DFT results

HSE06 run on Ca2Pd3AuGa4 (space group P-4m2), neutral Pd vacancy (4-fold site), 30-atom cell finished: density of states within about 0.4 eV of the Fermi level = 0.405 states/eV per atom
TASK run on Cd₂HgSSe₂(010) slab (space group Cmc2₁, No. 36), 3.7 Å thin film finished: ionization potential = 5.65 eV
LDA run on V-Ni compound VNi₇ (space group Fm3̄m, No. 225), neutral vanadium-on-Ni antisite (next to 12 Ni), 32-atom simulation cell, Ni-rich chemical potentials (remark: doubtful: it includes the strain energy of another functional's geometry) finished: formation energy = -1.18 eV
SCAN+rVV10 run on GeAs₂Te₄ (space group R3̄m, No. 166), Au_As, 1 of 8 replaced finished: calculated gap between filled and empty levels = 0.000 eV
vdW-DF3-opt1 run on YNi3Si2 (space group P63/mmc) finished: density of states within about 0.4 eV of the Fermi level = 0.582 states/eV per atom
LDA run on B20 nickel monosilicide(001) slab, 8.9 Å thin film (remark: doubtful: it includes the strain energy of another functional's geometry) finished: surface energy = 1.24 J/m²
r²SCAN+D3(BJ) run on In₅GaSe₆ (indium gallium selenide) (space group P3m1, No. 156), neutral Ga_In (site 4 of 5), 36-site supercell finished: mean outward shift of the defect site's first shell of neighbours = -0.153 Å, largest shift of a host atom = 0.179 Å
PBEsol+DMFT run on Co-Ni-Cu-Al compound CoNiCuAl (space group F4̄3m, No. 216), Ge_Al, 1 of 8 replaced finished: largest lasting moment of a d shell in the paramagnet = 0.317 μB, largest instantaneous moment of a d shell = 1.396 μB
HSE06 run on Ag₂AlF₅ (silver aluminum fluoride), (010) film, ~14 Å thick, indexed on the ordered crystal's axes finished: ionization potential = 8.08 eV
BLYP run on SrTcO₃ (strontium technetium oxide) (space group C2/m, No. 12), (100) slab, 6.1 Å thin film (remark: doubtful: it includes the strain energy of another functional's geometry) finished: surface energy = 0.36 J/m²
r2SCAN run on In₂GaTe₂Se(100) slab (space group Imm2, No. 44), 6.3 Å thin film finished: surface energy = 0.36 J/m²
r2SCAN run on ZrNi₆Ge₆ (zirconium nickel germanide) (space group P3̄1m, No. 162), Ga_Ge (site 2 of 3), 1 of 18 replaced finished: substitution energy = -0.43 eV
HISS run on NbMoN₂ (niobium molybdenum nitride) (space group Pmma, No. 51), neutral Nᵢ, 32-site supercell finished: density of states within about 0.4 eV of the Fermi level = 0.271 states/eV per atom
PBEsol run on Fe3SnGe, (10-11) film, about 8 Å thick (on the ordered crystal's own axes), with Os for the outermost Fe finished: density of states within about 0.2 eV of the Fermi level = 0.688 states/eV per atom, spin polarisation near the Fermi level = 5.05 %, largest spin moment on one atom = 2.018 μB
LDA run on Mg-Cu-Zn compound Mg₄CuZn, (100) film, thickness of about 13 Å, with substitution of the outermost Mg by Cd finished: work function = 4.27 eV
TPSS run on ordered Sn₀.₅Ge₀.₅Se₀.₆₂₅Te₀.₃₇₅ (space group Pm, No. 6) finished: hole mass (harmonic mean over directions) = 0.368 m_e